Calculated properties

When the neutral v$_{\mathrm{Sb}}$ defect (site 1 of 5) in monoclinic Ga$_7$As$_2$Sb$_5$ in Cm (42-atom supercell) is calculated with MS-PBEl, the calculated gap between filled and empty levels is 0.000 eV.
We ran optB86b-vdW on orthorhombic IrGeP (110) in Pmn2$_1$ (10.1 Å thin film) (remark: doubtful: it includes the strain energy of another functional's geometry) and found that its surface energy is 1.54 J/m2.